| Compound | Case | Method | Remark | Al 2p3/2 chemical shift referenced to the substrate's own Al 2p3/2 line [eV] |
|---|---|---|---|---|
| α-Al$_{2}$O$_{3}$ (0001) (hydroxylated, bridging OH: 15.3 nm⁻²) | Al atom (in AlHO; bonded to O, and to 3 O of the surface) of the adsorbed product of the step (O)2AlMe* + H2O → (O)2Al(OH)* + CH4 (earlier: AlMe3 monomer binds at O-H and loses Me as CH4, then the grafted group loses Me as CH4 to another O-H), coverage 0.73 per nm² | PBEsol ΔSCF on r2SCAN+rVV10 geometries | its lab check passed, but had no case like this; the product may have lower forms | 0.19 |